BF(a) → B(a) + F(a) dissociation step on the Ir(100) facet by harmonic transition-state theory on optB88-vdW//rev-vdW-DF2 (remark: the same calculation in rev-vdW-DF2 missed its lab check on barriers) -> decadic logarithm of the forward rate coefficient in s⁻¹ at 200 °C -7.9, decadic logarithm of the forward rate coefficient in s⁻¹ at 300 °C -4.3, decadic logarithm of the forward rate coefficient in s⁻¹ at 400 °C -1.8, log10 of the reverse reaction rate per site in s⁻¹ at unit coverages and 300 °C 6.5